Simulation summary

Compound & Space group & Case & Functional & Result \\
\hline
C3 Hf1 Ti2 & P-3m1 & at 5 GPa & hybrid DFT (HSE06) & D(E) averaged from about 0.4 eV below to about 0.4 eV above E_F 0.079 states/eV per atom \\
Pb4Zr3O10 & I4/mmm & on the lattice of Ba4Zr3O10 & MACE-MPA-0 (machine-learned potential) & lowest zone-centre optic mode frequency (negative when imaginary) -122.6 cm-1 \\
Br2 Ca1 Cl1 Sb1 Sr2 & P4/mmm & - & HISS & lowest zone-centre optic mode frequency (negative when imaginary) 36.49 cm-1 \\
Ni1 Pt1 Ta1 Zn1 & I-4m2 & - & hybrid DFT (HSE06) & D(E) averaged from about 0.2 eV below to about 0.2 eV above E_F 0.447 states/eV per atom; average band velocity magnitude at E_F 4.147 10⁵ m/s \\